Computed values

Sc₃CoPt₂ (P4/mmm), under biaxial strain of -0.75% in the (001) plane; DFT-PBEsol; cell volume per atom 16.4 Å³/atom
NbPdSi (Imma); DFT-r2SCAN; cell volume per atom 14.8 Å³/atom